Simulation summary

| compound | symmetry | system | theory | remark | result |
|---|---|---|---|---|---|
| low quartz (SiO$_2$) | - | Cu interstitial defect paired with O-site C, charge +1, spin 1, about C1 symmetry, nucleus: Cu with 1 C at 1.90 Å and 3 O at 2.05 to 2.11 Å, part of the defect, 1.9 Å from the atom with the most spin | DD-PBE0 on HSE06 geometries | not checked against measurements; the ground state is unsure | nuclear quadrupole coupling constant e²qQ/h of ⁶³Cu -62.6 MHz |
| 4H-SiC | P6$_3$mc | Si-site Cu, 4H polytype, charge +1, spin 1, on the hexagonal site of Si, about C1 symmetry, nucleus: Cu with 4 C at 2.00 to 2.02 Å, part of the defect, 2.01 Å from the atom with the most spin | HSE06 | not checked against measurements | nuclear quadrupole coupling constant e²qQ/h of ⁶³Cu -42.8 MHz; quadrupolar asymmetry parameter η$_Q$ 0.52 |
| monoclinic HfO$_2$ | - | Cu interstitial defect, charge 0, spin 1/2, about C1 symmetry, nucleus: Cu with 4 O at 1.95 to 2.37 Å and 4 Hf at 2.57 to 2.74 Å, part of the defect and with the most spin | DD-PBE0 on HSE06 geometries | not checked against measurements; this charge is never the stable one | nuclear quadrupole coupling constant e²qQ/h of ⁶³Cu -42.5 MHz |